{"compound": "K2Sc12Ge3PS11", "space_group": "C2", "system": "element: P, hole: whole", "method": "r2SCAN, with a whole hole", "P K-edge energy at the first inflection point (full core hole) [eV]": 2142.3, "P K-edge first-peak energy with a full core hole [eV]": 2144.5, "absorption cross-section at the first P K-edge peak with a full core hole [Mb]": 0.151, "P K-edge XANES main peak position with a full core hole [eV]": 2149.9}